Calculated properties

monoclinic zirconia, substitutional nickel impurity at the zirconium site, net magnetization 1 μB (q = +1), 2 μB (q = 0)
functional: HISS
remark: the same atoms are lower as another defect; the host itself traps this carrier about as well; this method missed its lab check
transition level ε(+1/0) measured from the VBM: 0.84 eV
transition level ε(+1/0) measured down from the CBM: 5.30 eV

a-InGaO (In:Ga = 1:5), O atom (bonded to 3 In and 1 Ga at 1.89 to 2.33 Å), defect-free, melt-quenched sample 7
functional: LAK on r2SCAN geometries
remark: such values missed their lab check; a learned potential made the glass
electric quadrupole coupling constant C_Q of the O-17 nucleus: -2.13 MHz

Al(CH3)2Cl* + NiCl2* → Al(CH3)2Cl2* + NiCl* on Ni2Al3(10-11) (Al termination)
functional: optB88-vdW//rev-vdW-DF2
remark: the same calculation in rev-vdW-DF2 missed its lab check; a lower path, on which other bonds change too, may exist
E_act vs. separately adsorbed reactants: 0.86 eV

second transition state in the aqueous cleavage of the Si-O bond of Si(OH)3-OTi(OH)3 (a cluster model of a silicate of Ti) by HF with H3O⁺, 3 further explicit waters, etchant at 1 mol/L, its parts already together, associative path; at this point: Si-O breaks
functional: B3LYP-D4/C-PCM
Si(central)–O(leaving) bond length: 2.287 Å
imaginary frequency magnitude: 159 cm-1

antipolar orthorhombic (Pbca) ZrO2 co-doped with 6.25 cat.% La and 3.12 cat.% W, stress-free, Zr29La2WO64 SQS supercell, one configuration
functional: PBEsol
remark: not checked against measurements
calculated electronic band gap (counting any defect levels): 2.61 eV

atomic N on NH2/NH-covered β-Si3N4(10-10) (4.5 and 4.5 per square nanometre, respectively), coverage 0.76 per nm², reacted: N2H2 (with NH2 from the surface, on Si)
functional: RPBE-D3//r2SCAN+rVV10
remark: not checked against measurements; other products may be lower
E_ads for reactive adsorption from the gas phase (negative if exothermic): -2.71 eV

Mo migration along the Ti-terminated Rh(111)/TiN(111) coincidence interface, commensurate 16:13 interface supercell, rotated 13.9°, TiN strained -0.4%/-0.4%
functional: RPBE
remark: the same calculation in r2SCAN missed its lab check; an idealized interface; metastable, as the host can rebuild around the defect
migration energy of the substitutional molybdenum–rhodium vacancy complex along [-101]: 2.13 eV
migration energy of the substitutional molybdenum–rhodium vacancy complex along [1-21]: 2.13 eV

diamond cubic silicon, substitutional gold impurity adjacent to a substitutional selenium impurity, charge +1, spin 1, about C3v symmetry, nucleus: Se with 3 Si at 2.42 to 2.43 Å and 1 Au at 2.74 Å, part of the defect, 2.74 Å from the atom with the most spin
functional: r2SCAN on HSE06 geometries
remark: the ground state is unsure
atomic spin population (Voronoi partitioning): 0.016 electrons